Calculated properties

Mg on Hf's site next to interstitial H in monoclinic HfO2 (space group P21/c) (charge 0, spin 1/2, about C1 symmetry, nucleus: Hf with 7 O at 2.04 to 2.27 Å, 2.1 Å from the atom with the most spin) was studied in PBEsol on HSE06 geometries (remark: this charge is never the stable one; the isotropic part lacks core polarization), where its A_iso(¹⁷⁷Hf) equals -13.6 MHz and its ¹⁷⁷Hf anisotropic hyperfine parameter b (A∥ = a + 2b) equals -0.39 MHz.